formula  symmetry  system  method  averaged surface energy E_surf [J m⁻²]  mean surface stress (fxx + fyy)/2 (tension positive) [N/m]
Ti5Si2P2  Cmce  (110) surface, ending in TiP over TiP and, on the other side, ending in Si over Ti  r2SCAN  2.20  0.7
PbCo2H3P3O9(111) surface  Cm  outermost layer O, subsurface H, P (out of PO2), 2 O, Co, 2 O, P and H and, on the other side, outermost layer O, subsurface P, 2 O (out of PO2), H and Pb  r2SCAN+U  0.57  0.2
Rh3ErSi2(011) surface  Imma  outermost layer Er, subsurface 2 Rh and, on the other side, outermost layer Si, subsurface Si and 4 Rh  r2SCAN  2.10  1.5
Al10Mn(100) surface  Fd-3m  outermost layer half a layer of Al, subsurface 2 Al  r2SCAN  1.06  2.0